{"compound": "Zr₂CrN₃", "space_group": "#71", "system": "(010) face, thickness t = 9.0 Å", "method": "r²SCAN", "work function [eV]": 2.4}
{"compound": "Hf2In5", "system": "(100) film, about 10 Å thick, with Mg for the outermost In", "method": "HSE12", "work function [eV]": 3.6}
{"compound": "VPt₂SSe₅", "system": "neutral platinum vacancy (next to 6 Se) in a sheet, 27 atoms/cell", "method": "GGA-PBEsol", "remark": "doubtful", "work function [eV]": 4.9}
{"compound": "ScInAl", "space_group": "#187", "system": "(112̄0) face, thickness t = 9.3 Å", "method": "N12", "work function [eV]": 3.8}
{"compound": "NbNi₂", "system": "film with its surfaces parallel to the (001) planes, approximately 11 Å thick, indexed in the ordered unit cell, with V on the outermost Nb sites", "method": "HSE", "work function [eV]": 4.7}
{"compound": "TiNi₅", "system": "film with its surfaces parallel to the (010) planes, ca. 10 Å thick, outermost nickel exchanged for copper", "method": "r²SCAN", "work function [eV]": 4.5}
{"compound": "Au₆GeBi₂", "space_group": "#164", "system": "(0001) face, thickness t = 17.4 Å", "method": "HSE", "work function [eV]": 4.6}
{"compound": "Ni₇GaP₂", "space_group": "#139", "system": "(100) face, thickness t = 3.6 Å", "method": "HSE", "work function [eV]": 4.9}